Q: What does HSE06 give for RbVBr6 in F-43m?
A: The strong-absorption edge at α = 10 × 10⁴ cm⁻¹ is 1.803 eV, the reflectivity R(λ = 589 nm) is 30.35 %, the n at 589 nm is 2.167, the absorption index k at 589 nm is 1.554, the n at 193 nm is 0.993 and the absorption index k at 193 nm is 0.945.

Q: What does r²SCAN+rVV10 give for O1-nickel(IV) oxide?
A: The average electron effective mass is 0.76 m_0.

Q: What does MS-PBEl give for Ir<sub>2</sub>PtNi in No. 119 (remark: doubtful: it includes the strain energy of another functional's geometry)?
A: The formation energy is 0.01 eV atom⁻¹.

Task: estimate the LDA result for CrPt<sub>4</sub>Ni<sub>3</sub> in No. 139 (-3.6% uniaxial strain along [001]).
Answer: net spin moment 0.08 Bohr magnetons per atom

Q: What does LDA give for CoCuAl in No. 107 (+0.75% uniaxial strain along [100])?
A: The average DOS within approximately ±0.2 eV of the Fermi level is 0.486 states/eV per atom and the Fermi velocity averaged over the Fermi surface is 3.881 10⁵ m/s.

Task: estimate the AK13 result for Hf<sub>2</sub>FePtSb<sub>2</sub> in No. 122 (remark: doubtful).
Answer: average electron effective mass 2.90 m_0

Q: What does AM05 give for Co<sub>2</sub>In in No. 194?
A: The net spin moment is 0.85 Bohr magnetons per atom.

Q: What does r²SCAN+D3(BJ) give for Ta<sub>2</sub>HgBr<sub>6</sub> in No. 12?
A: The calculated bandgap energy is 0.00 eV.